Computed values

With r²SCAN+rVV10, we obtain for PF3 adsorbed on α-cristobalite SiO2(101) with 4.9 single silanols per nm² (coverage 0.61 per nm², intact) a shortest H-bond distance r(H···F), surface O-H donor of 2.03 Å and a largest change in d(P–F) from the free to the adsorbed molecule of 0.024 Å.